{"compound": "MoTi", "system": "(010) film, roughly 12 Å in thickness, a {110} face of the cubic parent, outermost titanium substituted with tantalum", "method": "optB88-vdW", "density of states within about 0.2 eV of the Fermi energy [states/eV per atom]": 1.101}
{"compound": "wurtzite MgTe", "space_group": "P63mc", "system": "neutral H interstitial, 36-atom cell, Te-rich", "method": "SevenNet-0 (machine-learned potential)", "defect formation energy [eV]": 0.8}
{"compound": "BiS2", "space_group": "C2/m", "method": "PET-OMat-S (machine-learned potential)", "E_f [eV atom⁻¹]": -0.3}
{"compound": "Si3C", "space_group": "P3m1", "system": "neutral Si vacancy (V(Si)) (site 1 of 9), 36-atom host supercell", "method": "r2SCAN", "average outward movement of the atoms coordinating the defect site [Å]": -0.456, "maximum displacement of a host atom from its unrelaxed position [Å]": 0.469}